Computed values

According to r²SCAN+rVV10, amorphous Sb42Se58 (remark: a learned potential made the glass; its conductivities tend to be high) has a Cahill-Pohl minimum thermal conductivity at 300 K of 0.26 W/(m K), a Cahill-Pohl minimum thermal conductivity at high temperature of 0.26 W/(m K), a longitudinal speed of sound of 2.25 km/s and a transverse speed of sound of 1.20 km/s.
According to r²SCAN+rVV10, amorphous Sn74In15Zn11 oxide (remark: a learned potential made the glass) has a Cahill-Pohl minimum thermal conductivity at 300 K of 0.96 W/(m K), a Cahill-Pohl minimum thermal conductivity at high temperature of 1.1 W/(m K), a longitudinal speed of sound of 5.21 km/s and a transverse speed of sound of 2.66 km/s.
According to r²SCAN+rVV10, melt-quenched amorphous Ge₀.₁₁Sb₀.₄₃Te₀.₂₁Se₀.₂₅ (remark: a learned potential made the glass; its conductivities tend to be high) has a Cahill-Pohl minimum thermal conductivity at 300 K of 0.27 W/(m K), a Cahill-Pohl minimum thermal conductivity at high temperature of 0.28 W/(m K), a longitudinal speed of sound of 2.40 km/s and a transverse speed of sound of 1.30 km/s.
At the r²SCAN+rVV10 level, melt-quenched amorphous Zr₀.₆₃Al₀.₂₂Si₀.₀₈Hf₀.₀₇O₁.₈₉ (remark: a learned potential made the glass) shows a Cahill-Pohl minimum thermal conductivity at 300 K of 1.1 W/(m K), a Cahill-Pohl minimum thermal conductivity at high temperature of 1.3 W/(m K), a longitudinal speed of sound of 6.00 km/s and a transverse speed of sound of 3.19 km/s.
At the r²SCAN+rVV10 level, melt-quenched amorphous Ge₀.₂Si₀.₃₁Te₀.₄₉ (remark: a learned potential made the glass; its conductivities tend to be high) shows a Cahill-Pohl minimum thermal conductivity at 300 K of 0.33 W/(m K), a Cahill-Pohl minimum thermal conductivity at high temperature of 0.33 W/(m K), a longitudinal speed of sound of 2.81 km/s and a transverse speed of sound of 1.57 km/s.
According to r²SCAN+rVV10, melt-quenched amorphous Zr₀.₉₅Ti₀.₀₅O₂ (remark: a learned potential made the glass) has a Cahill-Pohl minimum thermal conductivity at 300 K of 1.1 W/(m K), a Cahill-Pohl minimum thermal conductivity at high temperature of 1.3 W/(m K), a longitudinal speed of sound of 6.19 km/s and a transverse speed of sound of 3.17 km/s.
At the r²SCAN+rVV10 level, amorphous Si48H29N23 at 2.464 g/cm³ (remark: a learned potential made the glass) shows a Cahill-Pohl minimum thermal conductivity at 300 K of 1.4 W/(m K), a Cahill-Pohl minimum thermal conductivity at high temperature of 1.8 W/(m K), a longitudinal speed of sound of 7.93 km/s and a transverse speed of sound of 4.35 km/s.
At the r²SCAN+rVV10 level, melt-quenched amorphous Al₀.₅₃Y₀.₂₄Hf₀.₂₃O₁.₆₁₅ (remark: a learned potential made the glass) shows a Cahill-Pohl minimum thermal conductivity at 300 K of 1.1 W/(m K), a Cahill-Pohl minimum thermal conductivity at high temperature of 1.3 W/(m K), a longitudinal speed of sound of 5.77 km/s and a transverse speed of sound of 3.06 km/s.